Q: What does PET-OMat-S (machine-learned potential) give for As substituting for P (site 5 of 5) in monoclinic Ba2P7Br (space group P21/m, no. 11) (1 in 28)?
A: The substitution energy is 0.27 eV.

Task: estimate the hybrid DFT (HSE06) result for In substituting for Zr in cubic ScZrRh2 (space group Fm-3m, no. 225) (1 in 8).
Answer: substitution energy -0.19 eV

Q: What does DFT (LDA) give for Al substituting for Zn (site 5 of 6) in trigonal Cd2Zn6S5Te3 (space group P3m1, no. 156) (1 in 18) (remark: doubtful: it includes the strain energy of another functional's geometry)?
A: The substitution energy is 0.68 eV.

Q: What does PET-OMat-S+D3(BJ) (machine-learned potential) give for Se substituting for I in tetragonal RbKBrI (space group P4/mmm, no. 123) (1 in 8)?
A: The substitution energy is 2.20 eV.

Q: What does r2SCAN+SOC give for Ta substituting for Nb (12-fold site) in Nb5Se4 (space group I4/m) (1 in 15) (remark: doubtful: it includes the strain energy of another functional's geometry)?
A: The substitution energy is 0.26 eV.

Task: estimate the PET-OMAD-S (machine-learned potential) result for S substituting for Br in orthorhombic ZrIBr2 (space group Cmcm, no. 63) (1 in 16) (remark: doubtful: it includes the strain energy of another functional's geometry).
Answer: substitution energy 0.14 eV

Q: What does rev-vdW-DF2 give for a substitutional Bi impurity in trigonal Se (1 in 27) (remark: doubtful)?
A: The substitution energy is -0.08 eV.

Q: What does BEEF-vdW give for Fe substituting for Cu in tetragonal Hf3Co2Cu (space group P4/mmm, no. 123) (1 in 4) (remark: doubtful: it includes the strain energy of another functional's geometry)?
A: The substitution energy is -0.64 eV.

Q: What does MS0 give for Sb substituting for Se (site 2 of 3) in monoclinic Zn6S2Se3Te (space group Cm, no. 8) (1 in 9) (remark: doubtful: it includes the strain energy of another functional's geometry)?
A: The substitution energy is 2.56 eV.

Q: What does PET-OMat-S (machine-learned potential) give for Cd substituting for Mn in monoclinic Li2MnBr5 (space group Cm, no. 8) (1 in 4)?
A: The substitution energy is 0.89 eV.

Task: estimate the r2SCAN+SOC result for Sb substituting for S (site 2 of 3) in a sheet of Sn2S3Te (1 in 18) (remark: doubtful: it includes the strain energy of another functional's geometry).
Answer: substitution energy 1.67 eV

Q: What does PET-OMat-S (machine-learned potential) give for Nb substituting for V in VMnCoSi (space group F-43m) (1 in 8)?
A: The substitution energy is 0.69 eV.

Task: estimate the r2SCAN+rVV10 result for P substituting for S in monoclinic KN2O2SF5 (space group P21/m, no. 11) (1 in 4) (remark: doubtful: it includes the strain energy of another functional's geometry).
Answer: substitution energy -4.65 eV

Q: What does DFT (r2SCAN) give for Te substituting for S (site 1 of 3) in hexagonal Y3CuSiS7 (space group P63, no. 173) (1 in 28)?
A: The substitution energy is 1.81 eV.

Q: What does DFT (r2SCAN) give for Al substituting for B in orthorhombic Ba4B2N4O (space group Cmce, no. 64) (1 in 8)?
A: The substitution energy is 3.50 eV.

Q: What does PET-OMAD-S (machine-learned potential) give for Zr substituting for Ta (site 1 of 2) in orthorhombic TaRh (space group Pmma, no. 51) (1 in 12)?
A: The substitution energy is -0.29 eV.

Q: What does hybrid DFT (HSE06) give for N substituting for O (2-fold site) in α-NaVO3 (1 in 24)?
A: The substitution energy is 5.09 eV.

Task: estimate the MACE-MPA-0 (machine-learned potential) result for Zn substituting for Cu (site 4 of 4) in Co2PtCu4Al3 (space group P3m1) (1 in 12).
Answer: substitution energy -0.26 eV

Q: What does DFT (r2SCAN) give for P substituting for Te in hexagonal Sc6OsTe2 (space group P-62m, no. 189) (1 in 6)?
A: The substitution energy is -0.47 eV.

Q: What does r2SCAN+SOC give for vanadium substituting for Nb (site 1 of 4) in monoclinic Ta2Nb4As3P3 (space group Cm, no. 8) (1 in 12) (remark: doubtful: it includes the strain energy of another functional's geometry)?
A: The substitution energy is 0.64 eV.

Q: What does hybrid DFT (HSE06) give for Pb substituting for Ge in GeSb4Se4 (space group P-3m1) (1 in 4) (remark: doubtful: it includes the strain energy of another functional's geometry)?
A: The substitution energy is -0.73 eV.

Q: What does DFT (r2SCAN) give for Co substituting for Cu in tetragonal Ag2CuSiS4 (space group I-4, no. 82) (1 in 4) (remark: doubtful: it includes the strain energy of another functional's geometry)?
A: The substitution energy is -0.54 eV.

Q: What does r2SCAN+rVV10 give for Ni substituting for Si in monoclinic Ag2ZnSiO4 (space group Pc, no. 7) (1 in 4)?
A: The substitution energy is 7.91 eV.

Q: What does r2SCAN+SOC give for Pt substituting for Au (site 3 of 3) in orthorhombic Ba2AgAu4Sb3 (space group C222, no. 21) (1 in 12) (remark: doubtful: it includes the strain energy of another functional's geometry)?
A: The substitution energy is -0.44 eV.